{"compound": "triclinic C16H13FN2O2", "space_group": "P-1", "method": "r2SCAN+rVV10", "N 2p orbital occupancy per atom": 3.8, "mean energy of the filled nitrogen 2p states measured from the valence band edge [eV]": -4.74, "F 2p orbital occupancy per atom": 5.3, "mean energy of the filled fluorine 2p states measured from the valence band edge [eV]": -6.01}
{"compound": "Y4Pt3Ga", "space_group": "Pmm2", "method": "r2SCAN meta-GGA", "reflectance at 450 nm [%]": 46, "reflectance at 550 nm [%]": 45, "reflectance at 633 nm [%]": 52, "reflectance at 650 nm [%]": 55}
{"compound": "tetragonal Ta4W", "space_group": "I4/m", "method": "r2SCAN meta-GGA", "CIELAB lightness L*": 74, "colour parameter a*": 1, "CIE b*": 0.00, "CIELAB chroma": 1}
{"compound": "orthorhombic GaNSiY4", "space_group": "Cmcm", "method": "r2SCAN meta-GGA", "−ε′/ε″ (633 nm)": 0.01, "solar absorptance of an opaque sample [%]": 52, "daylight transmittance of a 10 nm film [%]": 37, "width of the hyperbolic frequency range [eV]": 0.00, "average imaginary part of the interband relative permittivity (800–2500 nm)": 25}
{"compound": "tetragonal SnTaV2", "space_group": "P4/mmm", "method": "r2SCAN meta-GGA", "magnitude of e²qQ/h at the V site [MHz]": 7.63, "highest-frequency V NQR line [MHz]": 1.62, "Sn-site Vzz [×10²¹ V/m²]": 6.10, "(Vxx − Vyy)/Vzz at the Sn site": 0.00}
{"compound": "tetragonal Al2LaPtRh", "space_group": "P4/nmm", "method": "r2SCAN meta-GGA", "unscreened Drude plasma frequency ħω_p [eV]": 3.77, "lowest principal unscreened plasma frequency [eV]": 2.85, "energy of the lowest-lying plasmon [eV]": 13.67, "−ε′/ε″ (633 nm)": 0.14, "solar absorptance of an opaque sample [%]": 41, "daylight transmittance of a 10 nm film [%]": 28}
{"compound": "rhombohedral Ba3InS6Y", "space_group": "R-3c", "method": "r2SCAN+rVV10", "electron effective mass mn* (density of states) [m₀]": 0.71, "effective conduction band density of states (300 K) [cm^-3]": 1.5e+19, "energy separation between the two lowest conduction bands [eV]": 0.19, "hole eff. mass [m₀]": 1.7, "m*_DOS,h [m₀]": 4.5, "effective density of states in the valence band at 300 K [cm^-3]": 2.4e+20}
{"compound": "triclinic C4K3N4O2Re", "space_group": "P-1", "method": "r2SCAN meta-GGA", "second-order elastic constant C24 [GPa]": -5.9, "second-order elastic constant C25 [GPa]": 4.2, "second-order elastic constant C26 [GPa]": 3.7, "second-order elastic constant C34 [GPa]": -4.4, "second-order elastic constant C35 [GPa]": 1.0, "second-order elastic constant C36 [GPa]": -0.1}
{"compound": "monoclinic Ba8PdZn2", "space_group": "C2/m", "method": "r2SCAN meta-GGA", "volume [Å³/atom]": 43.6}
{"compound": "cubic Sr2NiCmO6", "space_group": "Fm-3m", "method": "r2SCAN+U", "formation energy from the elements [eV per atom]": -2.46}
{"compound": "Ta3Ir", "space_group": "Pm-3n", "method": "r2SCAN meta-GGA", "Bader partial charge averaged over Ta sites [e]": 0.78, "Bader partial charge averaged over Ir sites [e]": -2.34}
{"compound": "CsAtF2", "space_group": "R-3m", "method": "r2SCAN + spin-orbit coupling", "Eg (r2SCAN+SOC) [eV]": 1.84}
{"compound": "RbTlCuCl5", "space_group": "C2/c", "method": "r2SCAN+rVV10", "conduction-band effective mass [m₀]": 0.49}
{"compound": "monoclinic Ce2K2S6U", "space_group": "C2/m", "method": "r2SCAN+rVV10", "dNN(U–S) [Å]": 2.71, "dNN(Ce–S) [Å]": 2.84, "dNN(K–S) [Å]": 3.22}
{"compound": "BaCu(CO3)F2", "space_group": "P63/m", "method": "r2SCAN meta-GGA", "bulk modulus [GPa]": 73}
{"compound": "rhombohedral Li3N4O12Tl", "space_group": "R32", "method": "r2SCAN meta-GGA", "ab-plane hole mass [m₀]": 5.5, "c-axis hole effective mass [m₀]": 25}